First-principles data

Crystal  Symmetry  System  Method  Remark  Result
Sc3SeTe2  P-3m1, No. 164  [0001] axis strained uniaxially by -3%  rev-vdW-DF2  -  volume 23 Å3/atom
CuPdScZn  F-43m, No. 216  -  HSE  -  heat of formation -0.6 eV/atom
Co6GeSi  Fm-3m, No. 225  -  BLYP  -  net magnetic moment μ 0.8 μB per atom
LaPRh2Si2  I4/mmm, No. 139  -  r²SCAN  -  mean density of states in a window of roughly ±0.2 eV centred on EF 0.429 states/eV per atom
NiAs-type palladium monotelluride  -  under biaxial strain of +1% in the (0001) plane, other dimensions fixed  r²SCAN  -  lowest optical-branch frequency at the BZ center (negative for an imaginary mode) 64.64 cm⁻¹
RuTi3  Immm, No. 71  (001)-plane biaxial strain: -2%  GGA-PBEsol  -  volume 15 Å3/atom
CN3Ti4  P-3m1, No. 164  -  HISS  -  mean density of states in a window of roughly ±0.2 eV centred on EF 0.236 states/eV per atom
CrF6Ni  R-3, No. 148  in the NiMoF6 lattice  r2SCAN+SOC  -  calculated band-gap energy 0.4 eV
C15 NbCr2  Fd-3m  +0.8% uniaxial strain along [001]  HISS+SOC  -  calculated band-gap energy 0.0 eV
N3NbTiW  Cm, No. 8  -  GGA-PBEsol  -  bulk modulus B 348 GPa
Ge6Ti2V  C222, No. 21  -  r2SCAN+SOC  -  volume 15 Å3/atom
MgHg2SSe2  P3m1  -  GGA-PBEsol  -  mean density of states in a window of roughly ±0.2 eV centred on EF 0.405 states/eV per atom
Ru  Pm-3n  -  GGA-PBEsol  -  mean density of states in a window of roughly ±0.2 eV centred on EF 1.333 states/eV per atom
BaCa2O6Se  R-3, No. 148  (0001)-plane biaxial strain: -2%  HLE16  -  mean electronic dielectric constant ε∞ 3.336; static refractive index n(0) averaged over directions 1.827; birefringence Δn (ne − no) 0.004
cesium hexafluorozirconate  P-3m1, No. 164  -  HSE  -  calculated band-gap energy 9.3 eV
BaPt2Sn2  I4/mmm, No. 139  -  GGA-PBEsol  without LO-TO splitting  ω_max(Γ) 177 cm⁻¹